Computed values

r2SCAN predicts that Nb6WIr [Amm2] has a plasma frequency of 5.52 eV, an RMS Fermi velocity of 6.23 ×10⁵ m/s, a resistivity–mean free path product (ρλ) of 10.9 ×10⁻¹⁶ Ω m², a minimum plasma energy ħω_p of 5.10 eV, a largest principal plasma frequency of 6.19 eV and a product of bulk resistivity and mean free path (ρ_0λ) along the optimal axis of 8.98 ×10⁻¹⁶ Ω m².

r2SCAN gives the Pd-Cu-Au compound PdCu5Au6 [Cmmm, no. 65] an unscreened Drude ħω_p of 7.08 eV, a minimum Drude plasma frequency over polarization directions of 7.01 eV, a −ε_1/ε_2 at 633 nm of 0.88, a solar absorptivity of the opaque material of 26 %, a visible light transmittance of a 10 nm film of 37 % and a bandwidth of hyperbolic dispersion of 0.00 eV.

r2SCAN predicts that the Zr-Cd compound ZrCd [P4/nmm, no. 129] has an imaginary dielectric function ε_2 (interband only) at 0.5 eV of 42, an imaginary dielectric function ε_2 (interband only) at 0.75 eV of 41, an imaginary dielectric function ε_2 (interband only) at 1 eV of 37, an imaginary dielectric function ε_2 (interband only) at 1.25 eV of 29, an imaginary dielectric function ε_2 (interband only) at 1.5 eV of 26 and an imaginary dielectric function ε_2 (interband only) at 2 eV of 24.

r2SCAN gives Sr2V(PO4)3 [C2/c] a mean atoms-in-molecules (AIM) charge on Sr of 1.72 e, a mean atoms-in-molecules (AIM) charge on V of 2.44 e, a mean atoms-in-molecules (AIM) charge on P of 3.86 e and a mean atoms-in-molecules (AIM) charge on O of -1.45 e.